| compound | symmetry | case | method | result |
|---|---|---|---|---|
| CoPd2 | Cmcm | spins parallel | HSE06 | net magnetic moment 0.96 μB per atom |
| C10H4Cl5NO2S | P-1 | -1% uniaxial strain along [001] | BEEF-vdW | mean electron effective mass 5.51 electron masses |